With PBE, we obtain for ordered W0.5Mo0.5N in Pmm2, #25 (uniaxial strain ∥ [100]: -0.75%) a DOS near E_F (about ±0.2 eV) of 0.531 states/eV per atom, an average band velocity magnitude at E_F of 5.365 10⁵ m/s, a ΔE vs. the undeformed cell of 1.015 meV/atom and a uniaxial stress σ (positive in tension) of -4.086 GPa.

With PBEsol, we obtain for Sr2HfNbO6 in P4/mmm a DOS near E_F (about ±0.2 eV) of 0.225 states/eV per atom, a modulus of rigidity (Hill average) of 93.41 GPa, a Young's modulus (Voigt–Reuss–Hill average) of 239.3 GPa, a C11 of 384.2 GPa, a C12 of 80.69 GPa and a C13 of 86.07 GPa.

Calculations on Ca2FeTeO6 in Fm-3m, #225 with PBEsol yield a DOS near E_F (about ±0.2 eV) of 0.365 states/eV per atom, a spin polarization near the Fermi level of -94.35 % and a largest on-site spin moment of 3.596 Bohr magnetons.

With PW91, we obtain for a sheet of VSnSe4 a DOS near E_F (about ±0.2 eV) of 0.499 states/eV per atom, a spin polarization near the Fermi level of 64.60 % and a largest on-site spin moment of 1.012 Bohr magnetons.

With PBE, we obtain for Hf2Ti2C3N in R3m, #160 (under an applied pressure of 6 GPa) a DOS near E_F (about ±0.2 eV) of 0.182 states/eV per atom.

Calculations on TaMo in Pm-3m, #221 with revTPSS yield a DOS near E_F (about ±0.2 eV) of 0.605 states/eV per atom.

With PBE, we obtain for TaCrMo2N4 in P-6m2 a DOS near E_F (about ±0.2 eV) of 0.468 states/eV per atom.

With PBEsol, we obtain for Tl2VCS in P-6m2, #187 a DOS near E_F (about ±0.2 eV) of 0.586 states/eV per atom, a spin polarization near the Fermi level of 72.43 % and a largest on-site spin moment of 0.868 Bohr magnetons.

With PBE+D3(BJ), we obtain for Ag2Te in Cmce, #64 a DOS near E_F (about ±0.2 eV) of 0.093 states/eV per atom.

Calculations on Ta2NbWC4 in P-6m2 (-1% biaxial strain in the (0001) plane) with SCAN yield a DOS near E_F (about ±0.2 eV) of 0.610 states/eV per atom.

With LDA, we obtain for NiAs-type MoN in P63/mmc, #194 (-1% (0001) biaxial strain) a DOS near E_F (about ±0.2 eV) of 0.458 states/eV per atom and an average band velocity magnitude at E_F of 7.103 10⁵ m/s.

Calculations on PdPb2 in I4/mcm (+4.5% biaxial strain in the (001) plane) with PBE yield a DOS near E_F (about ±0.2 eV) of 0.578 states/eV per atom, a ΔE vs. the undeformed cell of 29.20 meV/atom and a ⟨σ_∥⟩ (tension positive) of 3.954 GPa.

Calculations on LaPdGa6 in P4/mmm, #123 (-3.6% (110) biaxial strain) with r2SCAN yield a DOS near E_F (about ±0.2 eV) of 0.258 states/eV per atom.

With LDA, we obtain for Nb2W2C3N in Fmm2, #42 a DOS near E_F (about ±0.2 eV) of 0.377 states/eV per atom.

With LDA, we obtain for FeCo3Ni in R3m a DOS near E_F (about ±0.2 eV) of 1.236 states/eV per atom, a spin polarization near the Fermi level of -64.64 % and a largest on-site spin moment of 2.405 Bohr magnetons.

With vdW-DF-cx, we obtain for SiSn in Fm-3m a DOS near E_F (about ±0.2 eV) of 0.529 states/eV per atom, an average band velocity magnitude at E_F of 12.70 10⁵ m/s and an energy per atom referenced to the R-3m structure of 31.56 meV/atom.

Calculations on CuAu-type LiBi (uniaxial strain ∥ [100]: +1.6%) with LDA (VWN)+SOC yield a DOS near E_F (about ±0.2 eV) of 0.328 states/eV per atom and an average band velocity magnitude at E_F of 11.29 10⁵ m/s.

Calculations on CGeSi4 in Imm2, #44 with PBE (remark: doubtful) yield a DOS near E_F (about ±0.2 eV) of 0.069 states/eV per atom.

Calculations on AlP in P-6m2, #187 with PBEsol yield a DOS near E_F (about ±0.2 eV) of 0.318 states/eV per atom, an average band velocity magnitude at E_F of 11.32 10⁵ m/s and a ΔE relative to the ZB phase of 410.9 meV/atom.

With LAK, we obtain for ZrMo2HfSi4 in Pmm2, #25 (under an applied pressure of 4 GPa) a DOS near E_F (about ±0.2 eV) of 0.361 states/eV per atom.

With PBE, we obtain for Nb2Zr2N3 in I4/mmm, #139 (under uniaxial strain of +3.6% in the [110] direction, other dimensions fixed) a DOS near E_F (about ±0.2 eV) of 0.478 states/eV per atom, a ΔE vs. the undeformed cell of 18.89 meV/atom and a uniaxial stress σ (positive in tension) of 12.79 GPa.

Calculations on Mo2S3 in P21/m, #11 (+1.2% (100) biaxial strain) with GFN1-xTB (tight binding) (remark: doubtful: it relaxed to a cell whose proportions differ from the given one's by over 8%) yield a DOS near E_F (about ±0.2 eV) of 0.203 states/eV per atom, a ΔE vs. the undeformed cell of 1.695 meV/atom and a ⟨σ_∥⟩ (tension positive) of 1.208 GPa.

Calculations on RuCoPtNi in Pmmm, #47 with PBEsol yield a DOS near E_F (about ±0.2 eV) of 1.558 states/eV per atom, an average band velocity magnitude at E_F of 2.745 10⁵ m/s, a spin polarization near the Fermi level of -6.89 % and a largest on-site spin moment of 1.536 Bohr magnetons.

With WC, we obtain for an atomically thin sheet of HfNbS4 (ε_biax = -1% in plane) a DOS near E_F (about ±0.2 eV) of 0.371 states/eV per atom.

Calculations on TiNbO4 in I-4m2, #119 (+3.6% (001) biaxial strain) with LAK yield a DOS near E_F (about ±0.2 eV) of 0.359 states/eV per atom, a spin polarization near the Fermi level of 75.31 % and a largest on-site spin moment of 0.511 Bohr magnetons.

Calculations on MgSnSeTe in P-6m2 (at 1 GPa) with rev-vdW-DF2 yield a DOS near E_F (about ±0.2 eV) of 0.554 states/eV per atom.

With PBEsol, we obtain for VC in Fm-3m, #225 (in the NbC lattice) a DOS near E_F (about ±0.2 eV) of 0.776 states/eV per atom, an average band velocity magnitude at E_F of 3.668 10⁵ m/s and a largest on-site spin moment of 0.001 Bohr magnetons.

With PBE, we obtain for Ti2CoCu in P4/mmm, #123 (-2% (100) biaxial strain) a DOS near E_F (about ±0.2 eV) of 1.265 states/eV per atom, a spin polarization near the Fermi level of 3.50 %, a largest on-site spin moment of 0.546 Bohr magnetons, a ΔE vs. the undeformed cell of 4.055 meV/atom and a ⟨σ_∥⟩ (tension positive) of -1.458 GPa.

With revTPSS, we obtain for BaSrFeBiO6 in F-43m, #216 (remark: not the ground state; doubtful) a DOS near E_F (about ±0.2 eV) of 0.103 states/eV per atom and a spin polarization near the Fermi level of -73.97 %.

Calculations on NiAuPb4 in I422, #97 with PBEsol yield a DOS near E_F (about ±0.2 eV) of 0.559 states/eV per atom.

With LDA, we obtain for Ba2BiNbO6 in P4/mmm, #123 (under an applied pressure of 7.5 GPa) a DOS near E_F (about ±0.2 eV) of 0.138 states/eV per atom.

With WC, we obtain for CdSnP2 in P3m1, #156 a DOS near E_F (about ±0.2 eV) of 0.164 states/eV per atom and an average band velocity magnitude at E_F of 2.965 10⁵ m/s.